DFT results

Calculations on the prereaction complex for gas-phase formation of Al(CH₃)₂(OOH) and HCl from Al(CH₃)₂Cl and H₂O₂ by protonolysis (calculated as a singlet) with r²SCAN-D4//ωB97X-D3(BJ) (remark: not checked against measurements) yield a ΔH(298 K) relative to separated reactants of -88.0 kJ mol⁻¹.

With ωB97M-V//ωB97X-D3(BJ), we obtain for the reactant complex of the gas-phase abstraction MoH2Cp2 + CH3 → MoHCp2 + CH4 (spin-1/2 state) (remark: not checked against measurements) a ΔH(298 K) relative to separated reactants of -5.2 kJ mol⁻¹.

With r²SCAN-D4//ωB97X-D3(BJ), we obtain for the pre-reactive complex for gas-phase ligand exchange between SiH₂I₂ and AlCl₃ to form SiHClI₂ and AlHCl₂ (calculated as a singlet) (remark: not checked against measurements) a ΔH(298 K) relative to separated reactants of -42.4 kJ mol⁻¹.

Calculations on an intermediate species in the vapor-phase ligand exchange of TiI₄ with TiCl₄ producing TiClI₃ and TiCl₃I (singlet spin state, old bonds retained alongside the new) with ωB97M-V//ωB97X-D3(BJ) (remark: not checked against measurements) yield a ΔH(298 K) relative to separated reactants of 25.5 kJ mol⁻¹.

With r²SCAN-D4//ωB97X-D3(BJ), we obtain for the reactant complex of the gas-phase reaction Si(CH3)2(N(CH3)2)2 + cyclo[NHSiH2NHSiH2] → Si(CH3)2(N(CH3)2)(NHSiH2NHSiH2N(CH3)2) (singlet; second reactant: a molecular model of a silazane ring of two Si; surface modeled: silicon nitride) (remark: not checked against measurements; a structure keeps a stray imaginary mode) a ΔH(298 K) relative to separated reactants of -23.1 kJ mol⁻¹.

Calculations on the reactant-side complex on the gas-phase abstraction pathway from In(CH₃)₃ + Cl to In(CH₂)(CH₃)₂ + HCl (spin-1/2 state) with PW6B95-D3(BJ)//ωB97X-D3(BJ) (remark: not checked against measurements) yield a ΔH(298 K) relative to separated reactants of -182.7 kJ mol⁻¹.

With r²SCAN-D4//ωB97X-D3(BJ), we obtain for the product complex of the gas-phase ligand exchange Rh(acac)(cod) + AlH3 → RhH(cod) + AlH2(acac) (singlet; acac: acetylacetonate, cod: 1,5-cyclooctadiene) (remark: not checked against measurements) a ΔH(298 K) relative to separated reactants of -273.6 kJ mol⁻¹.

With r²SCAN-D4//ωB97X-D3(BJ), we obtain for the reactant complex of the gas-phase oxidative addition Rh(acac)(CO) + CH3CH2I → Rh(C2H5)(acac)I(CO) (singlet; acac: acetylacetonate) (remark: not checked against measurements) a ΔH(298 K) relative to separated reactants of -121.9 kJ mol⁻¹.